DFT results

[HSE06 hybrid DFT] Ti2Mo2Rh (I4/mmm, no. 139), (110) surface plane, 4.4 Å thick layer: work function = 4.2 eV
[DFT (PBEsol)] Ti2Co3Al2 (R3m, no. 160): formation energy = -0.1 eV/atom
[HSE06 hybrid DFT] Ge5Si (P21, no. 4), (100) surface plane, H-terminated 11.8 Å slab: electron affinity = 3.6 eV
[HSE06 hybrid DFT] Cd7S4Se2Te (R3m, no. 160), neutral selenium vacancy defect (Vac_Se) (site 2 of 2), 42-atom supercell: calculated widest gap near the Fermi level = 0.774 eV, calculated gap between filled and empty levels = 0.774 eV
[r2SCAN+D3(BJ)] Ga2Te5 (Cmc21, no. 36), 2D form, 1-layer (remark: doubtful): hole mass (harmonic mean over directions) = 0.475 m_e
[r2SCAN+D3(BJ)] 1T'-TaTe2 (C2/m, no. 12), lanthanum replacing tantalum (La_Ta) (site 2 of 2), 16.7% La-doped: lattice constant a = 15.02 Å, lattice constant b = 3.848 Å, lattice constant c = 9.477 Å, mean distance from the doped site to its 6 nearest neighbours = 3.066 Å, change in volume per atom = 8.663 %
[DFT (PBEsol)] AgCuIn2Se4 (I-42m), (100) surface, 14.8 Å film: ionization potential = 5.5 eV
[r2SCAN meta-GGA] CdHgS2 (Pmc21, no. 26), (010) surface plane, 21.5 Å thick layer: electron affinity = 5.1 eV